Calculations on AlI* → Al* + I* bond scission on Al/Co-terminated CoAl (110) pre-covered with 5.5 P nm⁻² (lateral cell area: 0.91 nm²) with RPBE//rev-vdW-DF2 (remark: the program warned about an electronic state) yield a barrier height from the adsorbed reactant to the transition state of 1.36 eV.
Calculations on the reaction Al(N(CH3)2)2(Cp)* → Al(N(CH3)2)2* + (Cp)* on Al/Cu-terminated θ-CuAl2(101) with rev-vdW-DF2 (remark: this method missed its lab check; the surface itself rearranges; the saddle has no imaginary mode on a rigid slab) yield a barrier height from the adsorbed reactant to the transition state of 0.31 eV.
Calculations on the reaction Ir(acac)(CO)* → Ir(acac)* + CO* on Ir(100) (acac: acetylacetonate) with rev-vdW-DF2 (remark: this method missed its lab check) yield a barrier height from the adsorbed reactant to the transition state of 0.34 eV.
Calculations on the reaction Ru(C6H6)(tmm)* → Ru(cyclo[CCHCHCHCHCH])(tmm)* + H* on Ru(0001) precovered with 7.5 CO per nm² (1.59 nm² cell, tmm: trimethylenemethane) with r²SCAN+rVV10//rev-vdW-DF2 (remark: the same calculation in rev-vdW-DF2 missed its lab check on clean surfaces' barriers) yield a barrier height from the adsorbed reactant to the transition state of 0.89 eV and a coverage-induced shift of the transition-state energy from its clean-surface value, both relative to the gas phase of 0.12 eV.
Calculations on AlI3* → AlI2* + I* on F-precovered Al/Ir-terminated IrAl(110) (9.8 F/nm²) (lateral cell area: 1.02 nm²) with r²SCAN+rVV10//rev-vdW-DF2 (remark: the same calculation in rev-vdW-DF2 missed its lab check on clean surfaces' barriers; the surface itself rearranges; the layer rearranges into a higher form than its reference, and a lower one may exist; an adsorbate has partly split; it may split as it lands; a ligand has nearly left the adsorbed molecule; the layer has a lower arrangement that the search missed; the barrier may be too high, as the path starts above the reactants' lowest state; the saddle has no imaginary mode on a rigid slab; the search may have missed a lower arrangement of the layer; may include a further rebuilding of the surface) yield a barrier height from the adsorbed reactant to the transition state of 0.36 eV.
With RPBE//rev-vdW-DF2, we obtain for the reaction Ni(CH2CHCH2)(Cp)* → Ni(CH2CHCH2)* + (Cp)* on Si-terminated NiSi2(111) precovered with 2.6 N(CH3)2 per nm² (1.15 nm² cell) (remark: the reactant is unbound in this method, so this means little) a barrier height from the adsorbed reactant to the transition state of 0.51 eV.
With optB88-vdW//rev-vdW-DF2, we obtain for the reaction Ni(iPr-amd)2* → Ni(CH3CH(CH3)NC(CH3)NC(CH3)CH3)(iPr-amd)* + H* on Al/Ni-terminated NiAl(110) precovered with 8.5 H per nm² (1.64 nm² cell, iPr-amd: N,N'-diisopropylacetamidinate) (remark: the same calculation in rev-vdW-DF2 missed its lab check on clean surfaces' barriers; the barrier may be far too high, as the path may not begin at the reactant's lowest pose; the surface itself rearranges) a barrier height from the adsorbed reactant to the transition state of 0.81 eV.
Calculations on the SiH3Cl* → SiH2Cl* + H* step on RhSi(011) with Si termination, MnP prototype, axes b < a < c, and 8.8 Cl per nm² preadsorbed (lateral cell area: 1.58 nm²) with rev-vdW-DF2 (remark: this method missed its lab check on clean surfaces' barriers) yield a barrier height from the adsorbed reactant to the transition state of 0.56 eV and an E_TS relative to the gas-phase reactant of 0.29 eV.
Calculations on the reaction HfCpCl3* → HfCl3* + (Cp)* on Si-terminated HfSi(210) (axes b < c < a) with RPBE//rev-vdW-DF2 (remark: DFT didn't follow the whole path) yield a barrier height from the adsorbed reactant to the transition state of 0.82 eV and an E_TS relative to the gas-phase reactant of 0.35 eV.
With r²SCAN+rVV10//rev-vdW-DF2, we obtain for the reaction SiCl4* → SiCl3* + Cl* on Si-terminated Mo3Si(110) precovered with 3.7 N(CH3)2 per nm² (lateral cell area: 1.35 nm²) (remark: the same calculation in rev-vdW-DF2 missed its lab check on clean surfaces' barriers; the search may have missed a lower arrangement of the layer; DFT didn't follow the whole path) a barrier height from the adsorbed reactant to the transition state of 1.16 eV and an E_TS relative to the gas-phase reactant of 0.83 eV.
With r²SCAN+rVV10//rev-vdW-DF2, we obtain for the bond-breaking step that turns adsorbed CH3NH2 into adsorbed CH2NH2 plus hydrogen adatom on Al/Ru-terminated RuAl(110) (remark: the same calculation in rev-vdW-DF2 missed its lab check; the slab's lower magnetic state isn't used) a barrier height from the adsorbed reactant to the transition state of 0.67 eV and an E_TS relative to the gas-phase reactant of -0.69 eV.
With optB88-vdW//rev-vdW-DF2, we obtain for the reaction SiCl4* → SiCl3* + Cl* on Si-terminated C54-TiSi2(111) precovered with 3.3 (Cp) per nm² (lateral cell area: 1.82 nm²) (remark: the same calculation in rev-vdW-DF2 missed its lab check on clean surfaces' barriers) a barrier height from the adsorbed reactant to the transition state of 1.04 eV and an E_TS relative to the gas-phase reactant of 0.50 eV.
Calculations on N2H4* → NH2NH* + H* on Rh(211) already carrying 2.8 × 10¹⁴ CH2CHCH2/cm² (lateral cell area: 1.07 nm²) with rev-vdW-DF2 (remark: this method missed its lab check on clean surfaces' barriers) yield a barrier height from the adsorbed reactant to the transition state of 0.72 eV and a coverage-induced shift of the transition-state energy from its clean-surface value, both relative to the gas phase of 0.48 eV.
Calculations on HCHO* dissociation to HCO* + H* on I/Mo(110) with 6.2 I atoms/nm² (lateral cell area: 1.12 nm²) with r²SCAN+rVV10//rev-vdW-DF2 (remark: the same calculation in rev-vdW-DF2 missed its lab check on clean surfaces' barriers) yield a barrier height from the adsorbed reactant to the transition state of 0.38 eV, a reverse E_a relative to isolated adsorbed products of 1.10 eV and a coverage-induced shift of the transition-state energy from its clean-surface value, both relative to the gas phase of 1.01 eV.
Calculations on the bond-breaking step that turns adsorbed CHCH2NH2 into adsorbed CCH2NH2 plus hydrogen adatom on Co/Si-terminated CoSi2(110) with r²SCAN+rVV10//rev-vdW-DF2 (remark: the same calculation in rev-vdW-DF2 missed its lab check; a much lower path may exist) yield a barrier height from the adsorbed reactant to the transition state of 1.51 eV.
With RPBE//rev-vdW-DF2, we obtain for cyclo[CH2CH2CH2CH2CH](ads) → cyclo[CH2CH2CH2CHCH](ads) + H(ads) on Al/Cu-terminated CuAl(001) (η2 phase, axes b < c < a) a barrier height from the adsorbed reactant to the transition state of 1.14 eV.